Simulation summary

crystal, case, method, remark, result
OSG (SiCOH) with two methyl groups per three Si atoms (modeled as Si₂₇C₁₈O₄₅H₅₄), "one triplet O2 molecule, single-cell bottleneck, center-to-nearest-atom distance 1.9 Å in the pristine glass, closest approach 2.31 Å between O and H, evaluated at the transition state", r²SCAN+rVV10, "the glass is a bond-switching model; the search can miss sites where the gas takes an electron or reacts; the gas only turns or shifts at the saddle; the top is approximate, as no saddle converged", highest harmonic frequency of the guest (host atoms fixed) 1630 1/cm; 2nd highest harmonic frequency from the guest-only partial Hessian 130 1/cm; 3rd largest harmonic wavenumber of the guest species with the host immobilized 110 1/cm; 4th highest harmonic frequency from the guest-only partial Hessian 100 1/cm; 5th highest harmonic frequency from the guest-only partial Hessian 80 1/cm
amorphous SiO2, "one H2O molecule, at one cell's lowest site, centred 2.69 Å from the nearest atom of the undisturbed glass, closest contact H to O 2.06 Å, at rest", r²SCAN+rVV10, a learned potential made the glass, highest harmonic frequency of the guest (host atoms fixed) 3850 1/cm; 2nd highest harmonic frequency from the guest-only partial Hessian 3740 1/cm; 3rd largest harmonic wavenumber of the guest species with the host immobilized 1600 1/cm; 4th highest harmonic frequency from the guest-only partial Hessian 340 1/cm; 5th highest harmonic frequency from the guest-only partial Hessian 330 1/cm; 6th highest harmonic frequency from the guest-only partial Hessian 270 1/cm
a-Zr₂Al₂O₇, "one H2O molecule, static, min.-energy site, 1 cell, d(center–nearest atom) = 1.93 Å in pristine glass, min. contact d(H···O) = 1.76 Å", r²SCAN+rVV10, "a learned potential made the glass; for the intact gas, which may also react with the glass", highest harmonic frequency of the guest (host atoms fixed) 3110 1/cm; 2nd highest harmonic frequency from the guest-only partial Hessian 2990 1/cm; 3rd largest harmonic wavenumber of the guest species with the host immobilized 1600 1/cm; 4th highest harmonic frequency from the guest-only partial Hessian 1100 1/cm; 5th highest harmonic frequency from the guest-only partial Hessian 830 1/cm; 6th highest harmonic frequency from the guest-only partial Hessian 760 1/cm
amorphous hydrogenated silicon carbonitride (a-SiCN:H) containing 39 at.% hydrogen (Si₃₆N₂₂C₂₈H₅₄ model), "one CO2 molecule, static, min.-energy site, 1 cell, d(center–nearest atom) = 2.77 Å in pristine glass, min. contact d(O···H) = 2.52 Å", r²SCAN+rVV10, "the glass is a bond-switching model; for the intact gas, which may also react with the glass", 7th highest harmonic frequency from the guest-only partial Hessian 70 1/cm; 8th highest harmonic frequency from the guest-only partial Hessian 50 1/cm; 9th highest harmonic frequency from the guest-only partial Hessian 40 1/cm
trigonally bonded (sp²) a-BN, "one HCl molecule, static, min.-energy site, 1 cell, d(center–nearest atom) = 3.07 Å in pristine glass, min. contact d(H···N) = 1.77 Å", r²SCAN+rVV10, "the glass is a bond-switching model; for the intact gas, which may also react with the glass", highest harmonic frequency of the guest (host atoms fixed) 1940 1/cm; 2nd highest harmonic frequency from the guest-only partial Hessian 800 1/cm; 3rd largest harmonic wavenumber of the guest species with the host immobilized 760 1/cm; 4th highest harmonic frequency from the guest-only partial Hessian 150 1/cm; 5th highest harmonic frequency from the guest-only partial Hessian 130 1/cm; 6th highest harmonic frequency from the guest-only partial Hessian 60 1/cm
amorphous Si4O5N2, "one CO2 molecule, at one cell's lowest site, centred 2.55 Å from the nearest atom of the undisturbed glass, closest contact C to O 2.62 Å, at rest", r²SCAN+rVV10, "a learned potential made the glass; for the intact gas, which may also react with the glass", highest harmonic frequency of the guest (host atoms fixed) 2420 1/cm; 2nd highest harmonic frequency from the guest-only partial Hessian 1360 1/cm; 3rd largest harmonic wavenumber of the guest species with the host immobilized 630 1/cm; 4th highest harmonic frequency from the guest-only partial Hessian 610 1/cm; 5th highest harmonic frequency from the guest-only partial Hessian 200 1/cm; 6th highest harmonic frequency from the guest-only partial Hessian 180 1/cm
amorphous organosilicate dielectric (SiCOH) containing one -CH3 group per silicon atom (simulated as Si₂₂C₂₂O₃₃H₆₆), "one Ne atom, static, min.-energy site, 1 cell, d(center–nearest atom) = 2.37 Å in pristine glass, min. contact d(Ne···H) = 2.54 Å", r²SCAN+rVV10, the glass is a bond-switching model, highest harmonic frequency of the guest (host atoms fixed) 70 1/cm; 2nd highest harmonic frequency from the guest-only partial Hessian 50 1/cm; 3rd largest harmonic wavenumber of the guest species with the host immobilized 40 1/cm
glassy phosphosilicate network of composition Si₃₂P₄O₇₄ with 0.125 P atoms per Si, "one NO molecule, lowest-energy interstitial site of one cell, centre 3.29 Å from the nearest pristine host atom, shortest nonbonded contact O···O 3.08 Å, static configuration", r²SCAN+rVV10, the glass is a bond-switching model; the search can miss sites where the gas takes an electron or reacts, highest harmonic frequency of the guest (host atoms fixed) 1990 1/cm; 2nd highest harmonic frequency from the guest-only partial Hessian 90 1/cm; 3rd largest harmonic wavenumber of the guest species with the host immobilized 80 1/cm; 4th highest harmonic frequency from the guest-only partial Hessian 60 1/cm; 5th highest harmonic frequency from the guest-only partial Hessian 60 1/cm; 6th highest harmonic frequency from the guest-only partial Hessian 50 1/cm
amorphous TiO2, "one H2O molecule, at one cell's bottleneck, in a ring of 5 Ti and 5 O atoms, centred 1.6 Å from the nearest atom of the undisturbed glass, closest contact H to O 1.48 Å, at the transition state", r²SCAN+rVV10, "a learned potential made the glass; bonds of the glass change; for the intact gas, which may also react with the glass; a lower path may be missing", highest harmonic frequency of the guest (host atoms fixed) 3060 1/cm; 2nd highest harmonic frequency from the guest-only partial Hessian 3020 1/cm; 3rd largest harmonic wavenumber of the guest species with the host immobilized 1600 1/cm; 4th highest harmonic frequency from the guest-only partial Hessian 940 1/cm; 5th highest harmonic frequency from the guest-only partial Hessian 770 1/cm; 6th highest harmonic frequency from the guest-only partial Hessian 710 1/cm
H-free a-SiO_xC_y with 9 at.% C (cell composition Si₄₂C₁₀O₆₄), "one H2O molecule, transition state at the bottleneck of one cell, in a ring of 14 Si, 2 C and 12 O atoms, centered 2.95 Å from the nearest atom of the unperturbed glass, shortest contact H–O 2.17 Å", r²SCAN+rVV10, "the glass is a bond-switching model; for the intact gas, which may also react with the glass", highest harmonic frequency of the guest (host atoms fixed) 3870 1/cm; 2nd highest harmonic frequency from the guest-only partial Hessian 3770 1/cm; 3rd largest harmonic wavenumber of the guest species with the host immobilized 1600 1/cm; 4th highest harmonic frequency from the guest-only partial Hessian 360 1/cm; 5th highest harmonic frequency from the guest-only partial Hessian 260 1/cm; 6th highest harmonic frequency from the guest-only partial Hessian 200 1/cm
"SiN:H (amorphous, H content 20 at.%, model Si₄₄N₆₂H₂₆)", "one NO molecule, static, min.-energy site, 1 cell, d(center–nearest atom) = 2.97 Å in pristine glass, min. contact d(N···H) = 2.44 Å", r²SCAN+rVV10, the glass is a bond-switching model; the search can miss sites where the gas takes an electron or reacts; a lower site may be missing, highest harmonic frequency of the guest (host atoms fixed) 1970 1/cm; 2nd highest harmonic frequency from the guest-only partial Hessian 120 1/cm; 3rd largest harmonic wavenumber of the guest species with the host immobilized 60 1/cm; 4th highest harmonic frequency from the guest-only partial Hessian 50 1/cm; 5th highest harmonic frequency from the guest-only partial Hessian 40 1/cm; 6th highest harmonic frequency from the guest-only partial Hessian 30 1/cm
amorphous SiBCN containing 8 atomic percent hydrogen (modeled as Si₂₈B₂₄N₅₄C₈H₁₀), "one Kr atom, static, min.-energy site, 1 cell, d(center–nearest atom) = 3.1 Å in pristine glass, min. contact d(Kr···H) = 3.17 Å", r²SCAN+rVV10, the glass is a bond-switching model; bonds of the glass change; counted from a lower form of the glass, highest harmonic frequency of the guest (host atoms fixed) 90 1/cm; 2nd highest harmonic frequency from the guest-only partial Hessian 70 1/cm; 3rd largest harmonic wavenumber of the guest species with the host immobilized 40 1/cm
organosilicate glass (SiCOH) with one methyl group to three Si (modelled as Si30C10O55H30), "one NH3 molecule, at one cell's bottleneck, in a ring of 10 Si and 10 O atoms, centred 0.9 Å from the nearest atom of the undisturbed glass, closest contact H to O 2.10 Å, at the transition state", r²SCAN+rVV10, the glass is a bond-switching model; a lower path may be missing, 7th highest harmonic frequency from the guest-only partial Hessian 450 1/cm; 8th highest harmonic frequency from the guest-only partial Hessian 410 1/cm; 9th highest harmonic frequency from the guest-only partial Hessian 270 1/cm; 10th highest harmonic frequency from the guest-only partial Hessian 230 1/cm; 11th highest harmonic frequency from the guest-only partial Hessian 220 1/cm
amorphous hydrogenated silicon carbonitride (a-SiCN:H) containing 21 at.% hydrogen (Si₄₆N₃₂C₂₆H₂₈ model), "one HF molecule, bottleneck in one amorphous cell, ringed by 9 Si, 4 C and 5 N atoms, centred 1.35 Å from the closest atom of the unperturbed matrix, shortest contact d(H–H) = 1.80 Å, at the TS", r²SCAN+rVV10, "the glass is a bond-switching model; for the intact gas, which may also react with the glass", highest harmonic frequency of the guest (host atoms fixed) 3370 1/cm; 2nd highest harmonic frequency from the guest-only partial Hessian 740 1/cm; 3rd largest harmonic wavenumber of the guest species with the host immobilized 600 1/cm; 4th highest harmonic frequency from the guest-only partial Hessian 290 1/cm; 5th highest harmonic frequency from the guest-only partial Hessian 260 1/cm
a-Si₂N₂O, "one Kr atom, static, min.-energy site, 1 cell, d(center–nearest atom) = 2.68 Å in pristine glass, min. contact d(Kr···N) = 2.81 Å", r²SCAN+rVV10, a learned potential made the glass; bonds of the glass change; counted from a lower form of the glass, highest harmonic frequency of the guest (host atoms fixed) 140 1/cm; 2nd highest harmonic frequency from the guest-only partial Hessian 110 1/cm; 3rd largest harmonic wavenumber of the guest species with the host immobilized 70 1/cm
amorphous hydrogenated silicon carbide (a-SiC:H) containing 42 at.% hydrogen (Si₄₀C₄₄H₆₀ model), "one He atom, single-cell bottleneck, center-to-nearest-atom distance 1.22 Å in the pristine glass, closest approach 2.04 Å between He and H, evaluated at the transition state", r²SCAN+rVV10, the glass is a bond-switching model, highest harmonic frequency of the guest (host atoms fixed) 360 1/cm; 2nd highest harmonic frequency from the guest-only partial Hessian 290 1/cm